B2GP-PLYP-D3(BJ)//ωB97X-D3(BJ) predicts that the gas-phase ion-pair formation e⁻ + AlMe2(dmae) → AlMe2⁻ + dmae⁺ (rearranged) + e⁻ (dmae: 2-dimethylaminoethoxo) (remark: not checked against measurements) has a thermochemical threshold at 0 K of 9.90 eV. CCSD(T)//ωB97X-D3(BJ) gives the gas-phase dissociative electron attachment e⁻ + HfF4(NH3) → HfF4⁻ + NH3 (remark: not checked against measurements) a thermochemical threshold at 0 K of 0.62 eV.